Formula & Symmetry & Functional & Remark & Bulk modulus K [GPa] \\
\hline
HfZn2Ge & P4/mmm & PBEsol & - & 116 \\
LuScFe4O8 & C2/m & PET-OMat-S (machine-learned potential) & not the ground state & 142 \\